Simulation summary

We ran r2SCAN+rVV10 on SrZnPF (P4/nmm) and found that its ρ is 4.71 g cm⁻³, its formation energy with respect to competing phases is -14 meV/atom and its cohesive energy (E<sub>coh</sub>) is 4.16 eV/atom.
We ran DFT-PBE on Ba<sub>3</sub>TiTe<sub>5</sub> (No. 193) and found that its ρ is 5.96 g cm⁻³, its formation energy with respect to competing phases is 75 meV/atom, its cohesive energy (E<sub>coh</sub>) is 3.93 eV/atom and its electronic DOS g(E<sub>F</sub>) is 0.48 per eV per atom.
We ran DFT-r2SCAN on GdU<sub>2</sub>O<sub>5</sub>F (No. 164) and found that its ρ is 9.84 g cm⁻³ and its cohesive energy (E<sub>coh</sub>) is 7.15 eV/atom.
We ran DFT-PBE on Mg<sub>4</sub>OTe<sub>3</sub> (No. 215) and found that its formation enthalpy is -1.14 eV/atom.
When PtCuAl (No. 164) is calculated with DFT-r2SCAN, the ρ is 11.59 g cm⁻³, the formation energy with respect to competing phases is 63 meV/atom, the cohesive energy (E<sub>coh</sub>) is 5.07 eV/atom and the electronic DOS g(E<sub>F</sub>) is 0.29 per eV per atom.
When La(CN2)F (P21/m) is calculated with r2SCAN+rVV10, the ρ is 4.95 g cm⁻³, the formation energy with respect to competing phases is -27 meV/atom and the cohesive energy (E<sub>coh</sub>) is 6.42 eV/atom.
We ran DFT-r2SCAN on Cs3NaLiF5 (Cm) and found that its ion-clamped dielectric constant (r²SCAN) is 2.20.
We ran r2SCAN, harmonic on Cs2KTiF6 (I4/mmm) and found that its r2SCAN-calculated lowest optical vibrational frequency at Γ (minus sign for imaginary modes) is 56 cm⁻¹, its highest optical phonon frequency at the Gamma point calculated with r2SCAN without LO/TO splitting is 524 cm⁻¹, its r2SCAN minimum phonon frequency ω<sub>min</sub> over cell-doubling modes (< 0 if imaginary) is 33 cm⁻¹, its frequency of the leading phonon instability in r²SCAN (negative, 0 if no mode is unstable) is 0 cm⁻¹, its highest r2SCAN phonon frequency is 546 cm⁻¹ and its mean phonon wavenumber at the r²SCAN level is 193 cm⁻¹.
We ran DFT-r2SCAN on ThSbSe (No. 129) and found that its ρ is 8.90 g cm⁻³, its cohesive energy (E<sub>coh</sub>) is 5.12 eV/atom and its electronic DOS g(E<sub>F</sub>) is 0.44 per eV per atom.
We ran DFT-PBEsol on AcSnN (No. 12) and found that its formation enthalpy is -0.79 eV/atom.
We ran r2SCAN+U on Fe1 Ge2 In1 O7 (C2, no. 5) and found that its highest magnetic moment on any atom is 4.03 Bohr magnetons, its magnetization is 0.00 T and its energy of the lowest non-ferromagnetic order relative to the ferromagnetic state is -9 meV per magnetic atom.
We ran DFT-r2SCAN on LiNi(SO4)F (P-1) and found that its average binding energy of the Li atoms is 5.07 eV/atom, its volume change upon lithium uptake relative to the lithium-free structure is 9.9 %, its average voltage for full Li extraction is 5.07 V, its energy of the fully Li-extracted structure relative to competing phases is 75 meV/atom and its energy relative to competing phases after complete removal of lithium is 75 meV/atom.
When Th<sub>2</sub>Ni<sub>3</sub>P<sub>4</sub> (No. 115) is calculated with DFT-r2SCAN, the magnetic moment is 0.00 Bohr magnetons per atom.
When CaFe<sub>3</sub>Tc<sub>4</sub>O<sub>12</sub> (No. 204) is calculated with DFT-r2SCAN, the V/N is 10.8 Å³/atom.
When ordered FeSe<sub>1.5</sub>S<sub>0.5</sub> (No. 6) is calculated with DFT-r2SCAN, the formation enthalpy is -0.33 eV/atom.
When SrRh4SnAs2 (P4/mmm) (no spin) is calculated with DFT-r2SCAN, the ρ is 8.51 g cm⁻³, the cohesive energy (E<sub>coh</sub>) is 4.77 eV/atom and the electronic DOS g(E<sub>F</sub>) is 0.29 per eV per atom.